According to LAK, Mo₂W₃N₅ in Cm ((100) plane strained biaxially by +1%) has a density of states within about 0.2 eV of the Fermi level of 0.499 states/eV per atom.

At the MACE-MPA-0 (machine-learned potential) level, TaHfGe₂ in P4/mmm shows an elastic constant C44 of 23.31 GPa, a Poisson's ratio (Hill average) of 0.332, a longitudinal speed of sound in a polycrystal of 4.207 km/s, a transverse speed of sound in a polycrystal of 2.111 km/s and an elastic Debye temperature of 265.6 K.

At the LDA level, WSnO₅ in Amm2 shows a density of 6.595 g/cm³, a mean distance to the nearest neighbour of 1.892 Å, a lattice constant a of 3.803 Å, a lattice constant b of 3.788 Å, a lattice constant c of 13.37 Å and a mean distance from the Sn site to its 5 nearest neighbours of 1.999 Å.

According to RPBE, a two-dimensional structure of SbNbSe₄ has a work function of 5.2 eV.

According to GGA-PBEsol, AlHfN in Pmn2₁ has a formation energy of -0.9 eV/atom.

According to GGA-PBE, Na4SiO4 in P-1 (-3% uniaxial strain along [010], other dimensions held) has a mean distance to the nearest neighbour of 1.953 Å, a shortest distance from Na to its first shell of neighbours of 2.286 Å and a longest distance from Na to its first shell of neighbours of 2.469 Å.

At the MACE-MPA-0 (machine-learned potential) level, Al₅Ni in P4/mmm (remark: without LO-TO splitting) shows a highest zone-center phonon of 280 cm-1.

According to PET-OMat-S (machine-learned potential), RuNi2Al in Fm-3m has a lowest optical phonon at the zone centre (negative if imaginary) of 136.0 cm⁻¹.

At the r²SCAN level, GeSiO₄ in I4̄m2 (remark: doubtful) shows a hole mass (harmonic mean over directions) of 2.485 m_e.

At the GGA-PBE level, Ag₂Pt₃Ru₅ in Cmmm (uniaxial strain ε = -1.5% along [100]) shows a density of states within about 0.2 eV of the Fermi level of 1.465 states/eV per atom, a spin polarisation near the Fermi level of 0.44 %, a largest spin moment on one atom of 0.339 μB, an energy relative to the unstrained cell of 2.367 meV/atom and a uniaxial stress, positive in tension of -3.271 GPa.

At the GGA-PBEsol level, AlInN₂ in P3m1 (remark: doubtful) shows a static dielectric constant of 11.

According to GGA-PBEsol, Fe₃N₄ in Fd3̄m has a volume of 9 Å³/atom.